First-principles data

Calculations on boron in an interstitial position (Bᵢ) in 4H-silicon carbide (lowest-energy configuration for each charge state) with HSE (remark: not checked against measurements) yield a shift of the defect formation energy on -1.5% hydrostatic volume change, q = +1, Fermi level pinned at the valence band maximum of 55 meV, a shift of the defect formation energy on +1.5% hydrostatic volume change, q = +1, Fermi level pinned at the valence band maximum of -54 meV, a formation energy at -2% (001) biaxial strain relative to the unstrained crystal, charge state +1, Fermi level at the valence band maximum of -17 meV, a formation energy at +2% (001) biaxial strain relative to the unstrained crystal, charge state +1, Fermi level at the valence band maximum of 129 meV, a change in defect formation energy at -1% strain under uniaxial stress along [100], charge state +1, Fermi level at the VBM of 51 meV and a change in defect formation energy at +1% strain under uniaxial stress along [100], charge state +1, Fermi level at the VBM of 46 meV.